1. Al3Nb (niobium trialuminide) in I4/mmm, Al self-interstitial, Al3Ti-type structure: RPBE (remark: the same calculation in r2SCAN missed its lab check on diffusion in compounds) activation energy for migration within the ab plane 1.04 eV, activation energy for diffusion in the basal plane (formation + migration), stoichiometric crystal at 300 °C 4.67 eV, Em along c 1.53 eV, Q∥c (formation plus migration), stoichiometric crystal at 300 °C 5.17 eV
2. methylated amorphous SiO2 (a model of SiOCH), with 2.8 Si-CH3 and 1.4 OH per nm², carrying the product of Mo(CO)6 → Mo(CO)5* + CO, H2 adsorbed, cell footprint 1.45 nm²: optB88-vdW//r2SCAN+rVV10 (remark: not checked against measurements; one patch of a glass that a learned potential made; the slab may have a lower form) molecular adsorption energy (negative if bound) -0.11 eV
3. MoO2 adsorbed on the (110) facet of tetragonal-phase MoSi2 terminated by molybdenum and silicon: rev-vdW-DF2 (remark: this method missed its lab check) adsorption energy E_ads (negative = bound) -5.49 eV, formation energy (reference species: Mo(s), H2O(g), H2(g)) -1.22 eV
4. bilayer of a-Al2O3 on top of a-InGa3Zn2O8, O atom (bonded to 3 Al at 1.77 to 2.01 Å; 4.1 Å from the defect's centre; 4.1 Å into the amorphous Al2O3 from the interface) at an O vacancy (charge +2; 5.2 Å into the amorphous Al2O3 from the interface) in a stack: r2SCAN ΔSCF on HSE06 geometries (remark: atoms' shifts narrowly missed their lab check; one small model of the interface) O 1s CLS vs. the same atom with the defect absent 1.94 eV